Simulation summary

At the r²SCAN ΔSCF level, a F–Sr defect pair (F<sub>O</sub>–Sr<sub>La</sub>) in rhombohedral lanthanum aluminate (charge 0, atom: Sr with 1 F at 2.54 Å, 11 O at 2.61 to 2.83 Å and 2 Al at 3.22 Å, part of the defect) (remark: such values missed their lab check, which had only other elements) shows a core-level Sr 3d binding-energy shift (relative to Sr on La's site at charge -1) of 0.29 eV, an initial-state part of the Sr 3d shift (relative to Sr on La's site at charge -1) of 0.26 eV and a final-state (screening) part of the Sr 3d shift (relative to Sr on La's site at charge -1) of 0.03 eV.
According to HSE06 ΔSCF on r²SCAN geometries, F on O's site next to a vacancy of Ti in tetragonal SrTiO3 (I4/mcm) (charge -3, on the O site with 2 Ti at 1.96 Å and 4 Sr at 2.67 to 2.85 Å, atom: Sr with 1 F at 2.54 Å and 11 O at 2.63 to 3.01 Å, 2.5 Å from the defect) (remark: such values missed their lab check, which had only other elements) has a core-level Sr 3d binding-energy shift (relative to the perfect crystal) of 0.18 eV.
According to HSE06 ΔSCF on r²SCAN geometries, an Al–Sr defect pair (Al<sub>La</sub>–Sr<sub>La</sub>) in A-lanthanum oxide (charge -1, atom: Sr with 7 O at 2.40 to 2.83 Å, part of the defect) (remark: such values missed their lab check, which had only other elements) has a core-level Sr 3d binding-energy shift (relative to Sr on La's site at charge -1) of 0.06 eV.